DFT (PBEsol) run on diffusion of the pair of substitutional Sn and a vacancy on Al sites along the Σ3 (112)[1-10] symmetric tilt grain boundary in CsCl-type IrAl (remark: not checked against measurements) finished: segregation energy from the same defect in bulk IrAl (negative if bound) = -0.92 eV